We ran DFT-PBEsol on the (101) surface plane of tetragonal LiLuF$_{4}$ in I4$_{1}$/a, No. 88 (9.2 Å thick layer) and found that its ionization potential is 8.02 eV.
When the (100) surface of Mg2TaN3 in Cmc21 (5.1 Å film) is calculated with DFT-r2SCAN, the ionization potential is 4.71 eV.
When the (11-20) surface of CsSrBr3 in R3c (4.2 Å film) is calculated with PBEsol+D3(BJ), the ionization potential is 5.98 eV.
When the (001) surface plane of monoclinic MgSnSi$_{2}$O$_{6}$ in C2/c, No. 15 (5.1 Å thick layer) is calculated with DFT-PBEsol, the ionization potential is 6.79 eV.
We ran SG4 on the (010) surface plane of monoclinic Zr$_{2}$NiS$_{4}$ in Cm, No. 8 (5.5 Å thick layer) and found that its ionization potential is 4.52 eV.
When the (10$\bar{1}$0) surface plane of NiAs-type BaO in P6$_{3}$/mmc, No. 194 (9.7 Å thick layer) is calculated with DFT-PBEsol, the ionization potential is 1.83 eV. In the lab, BaO (Fm-3m) shows an ionisation energy of 5 eV (photoemission threshold).
When the (11-20) surface of CdHg3ZnTe5 in R3m (6.8 Å film) is calculated with r2SCAN+D3(BJ), the ionization potential is 5.24 eV.
When the (010) surface plane of monoclinic In$_{3}$AlN$_{2}$As$_{2}$ in Cm, No. 8 (9.1 Å thick layer) is calculated with DFT-HSE06, the ionization potential is 4.96 eV.